Computed values

crystal & system & theory & remark & result \\
\hline
acid hydrolysis of the Si–C bond in the low-k organosilicate cluster model Si(CH3)2(OH)-CH3 by aqueous H3O⁺ & 3 more waters included explicitly, 1 mol dm⁻³ etchant, proceeds dissociatively & PBE0-D3(BJ)/SMD//B3LYP-D4 & this method missed its lab check; probably too high, as the hydronium must stay beside the bond & Gibbs free energy barrier at 25 °C (largest rise from the reactants or any preceding minimum) 151.2 kJ mol⁻¹; common logarithm of the transition-state theory (TST) rate per bond per second in 1 molar etchant at 25 °C -13.7 \\
OH⁻-induced Si–Si bond breaking in SiH(OSiH3)2–SiH3 in water (cluster model for native silicon oxide) & 1 M etchant, 3 more waters treated explicitly, associative channel & LC-ωPBE-D3(BJ)/SMD//B3LYP-D4 & this method missed its lab check; rough, as its top isn't a saddle & Gibbs free energy barrier at 25 °C (largest rise from the reactants or any preceding minimum) 43.9 kJ mol⁻¹; common logarithm of the transition-state theory (TST) rate per bond per second in 1 molar etchant at 25 °C 5.1 \\
the aqueous cleavage of the Si-Si bond of Si(SiH3)(SnH3)(OH)-SiH3 (a cluster model of SiGeSn) by OH⁻ & 3 further explicit waters, etchant at 1 mol/L, associative path & LC-ωPBE-D3(BJ)/SMD//B3LYP-D4 & this method missed its lab check & Gibbs free energy barrier at 25 °C (largest rise from the reactants or any preceding minimum) 52.3 kJ mol⁻¹; common logarithm of the transition-state theory (TST) rate per bond per second in 1 molar etchant at 25 °C 3.6 \\
hydrolysis of the Al–N bond in the AlN cluster model Al(OH)2(H2O)-NHAl(OH)2(H2O) by H2O in aqueous solution & hydrolysis in pure water, 3 additional explicit water molecules & DLPNO-CCSD(T)/CBS//B3LYP-D4 plus ωB97M-V/SMD solvation & this method missed its lab check; the metal has fewer neighbors than in many solids, so may react far more easily than its film; the metal may hold too few waters; ωB97M-V's barriers on metals are below measured ones; forms with a further bridge, which can be much lower, were left out & Gibbs free energy barrier at 25 °C (largest rise from the reactants or any preceding minimum) 64.7 kJ mol⁻¹; log10(k_Eyring/s⁻¹) per bond at 25 °C in pure water 1.5 \\
the aqueous oxidation of the Si-Si bond of Si(OSiH3)(SiH3)(OH)-SiH3 (a cluster model of silicon with oxygen) by H2O2 & 3 further explicit waters, etchant at 1 mol/L, multistep oxidation & ωB97M-V/SMD//B3LYP-D4 & this method missed its lab check & Gibbs free energy barrier at 25 °C (largest rise from the reactants or any preceding minimum) 96.1 kJ mol⁻¹; common logarithm of the transition-state theory (TST) rate per bond per second in 1 molar etchant at 25 °C -4.0; decimal logarithm of the second-order Eyring rate coefficient per bond in dm³ mol⁻¹ s⁻¹ at 25 °C and infinite dilution -4.0 \\
aqueous cleavage of the Si-O bond of Si(C2H5)(OH)2-OSiH3 (a cluster model of a low-k film or a silane's monolayer) by H3PO4 & 1 M etchant, 3 more waters treated explicitly, associative channel & ωB97M-V/SMD//B3LYP-D4 & this method missed its lab check & Gibbs free energy barrier at 25 °C (largest rise from the reactants or any preceding minimum) 83.0 kJ mol⁻¹; common logarithm of the transition-state theory (TST) rate per bond per second in 1 molar etchant at 25 °C -1.8; decimal logarithm of the second-order Eyring rate coefficient per bond in dm³ mol⁻¹ s⁻¹ at 25 °C and infinite dilution -1.8 \\
Si-Cl cleavage by HF(aq) in SiH3-Cl & 1 M etchant, 3 more waters treated explicitly, associative channel & ωB97M-V/C-PCM//B3LYP-D4 & this method missed its lab check; rough, as its top isn't a saddle & Gibbs free energy barrier at 25 °C (largest rise from the reactants or any preceding minimum) 32.5 kJ mol⁻¹; common logarithm of the transition-state theory (TST) rate per bond per second in 1 molar etchant at 25 °C 7.1 \\
GeH2(SiH3)-SiH3 + OH⁻ + N(CH3)4⁺ reaction (aqueous, Ge-Si cleavage, SiGe cluster model) & direct mechanism with no adduct intermediate, 3 additional explicit waters, preformed etchant complex at 1 mol/L & PBE0-D3(BJ)/SMD//B3LYP-D4 & this method missed its lab check; ωB97M-V's barriers for Ge and SiGe are far above those from measured etch rates & Gibbs free energy barrier at 25 °C (largest rise from the reactants or any preceding minimum) 112.7 kJ mol⁻¹; log10 of the per-bond transition state theory rate in s⁻¹ at 25 °C with 1 M preformed etchant complex -6.9 \\
aqueous oxidation of the Si-Si bond of Si(SiH3)(SnH3)(OH)-SiH3 (a cluster model of SiGeSn) by peracetic acid & reactants plus 3 explicit H2O, etchant conc. 1 M, multistep oxidative route & PBE0-D3(BJ)/SMD//B3LYP-D4 & this method missed its lab check & Gibbs free energy barrier at 25 °C (largest rise from the reactants or any preceding minimum) 69.1 kJ mol⁻¹; common logarithm of the transition-state theory (TST) rate per bond per second in 1 molar etchant at 25 °C 0.7 \\
aqueous cleavage of the Si-H bond of Si(OSiH3)(SiH3)(OH)-H (a cluster model of silicon with oxygen) by water & +3 explicit H2O, pure H2O, associative & LC-ωPBE-D3(BJ)/SMD//B3LYP-D4 & this method missed its lab check & Gibbs free energy barrier at 25 °C (largest rise from the reactants or any preceding minimum) 94.0 kJ mol⁻¹; log10(k_Eyring/s⁻¹) per bond at 25 °C in pure water -3.7 \\
aqueous-phase reaction of F⁻ with SiF3-SiH3 (Si cluster model) that breaks the Si-Si bond & 1 M etchant, 3 more waters treated explicitly, associative channel & PBE0-D3(BJ)/SMD//B3LYP-D4 & this method missed its lab check & Gibbs free energy barrier at 25 °C (largest rise from the reactants or any preceding minimum) 77.1 kJ mol⁻¹; common logarithm of the transition-state theory (TST) rate per bond per second in 1 molar etchant at 25 °C -0.7 \\
the aqueous cleavage of the Si-O bond of SiH(OH)2-OSiH3 (a cluster model of hydrogen silsesquioxane) by H3PO4 & 3 further explicit waters, etchant at 1 mol/L, a second alternative to the lowest path found, associative path & ωB97M-V/SMD//B3LYP-D4 & this method missed its lab check & Gibbs free energy barrier at 25 °C (largest rise from the reactants or any preceding minimum) 78.4 kJ mol⁻¹ \\
cleavage of the Si–N bond of the silicon nitride cluster model Si(NHSiH3)2(NH2)-NH2 by HF in aqueous solution & 1 M etchant, 3 more waters treated explicitly, associative channel & r²SCAN-D4/SMD//B3LYP-D4 & this method missed its lab check; ωB97M-V's Si-N barriers are far below those from measured etch rates & Gibbs free energy barrier at 25 °C (largest rise from the reactants or any preceding minimum) 24.4 kJ mol⁻¹; common logarithm of the transition-state theory (TST) rate per bond per second in 1 molar etchant at 25 °C 8.5 \\
aqueous cleavage of the Hf-O bond of Hf(OH)3-OTi(OH)3 (a cluster model of doped or mixed HfO2) by water & hydrolysis in pure water, 3 additional explicit water molecules & LC-ωPBE-D3(BJ)/SMD//B3LYP-D4 & this method missed its lab check; the metal has fewer neighbors than in many solids, so may react far more easily than its film; the metal may hold too few waters; ωB97M-V's barriers on metals are below measured ones; forms with a further bridge, which can be much lower, were left out & Gibbs free energy barrier at 25 °C (largest rise from the reactants or any preceding minimum) 74.5 kJ mol⁻¹; log10(k_Eyring/s⁻¹) per bond at 25 °C in pure water -0.3 \\
the aqueous oxidation of the Si-Si bond of SiH(GeH3)(SiH3)-SiH3 (a cluster model of SiGe) by H2O2 & 3 further explicit waters, etchant at 1 mol/L, an alternative to the lowest path found, one-step oxidation & PBE0-D3(BJ)/SMD//B3LYP-D4 & this method missed its lab check & Gibbs free energy barrier at 25 °C (largest rise from the reactants or any preceding minimum) 124.5 kJ mol⁻¹ \\
aqueous etching reaction in which HF acts with ethanoic acid to split the Si–N bond of Si(NH2)2(OH)-NHSiH3 (a model cluster for Si3N4) & extra explicit H2O: 3, etchant: 1 mol/L, preassociated, mechanism: associative & ωB97M-V/SMD//B3LYP-D4 & this method missed its lab check; probably overstates the barrier, as another protonated group would leave first; a lower path may exist; ωB97M-V's Si-N barriers are far below those from measured etch rates & Gibbs energy of activation at 25 °C taken as the largest increase from the reactants or any preceding minimum on or off the reaction path 70.3 kJ mol⁻¹; log10 of the per-bond transition state theory rate in s⁻¹ at 25 °C with 1 M preformed etchant complex 0.5 \\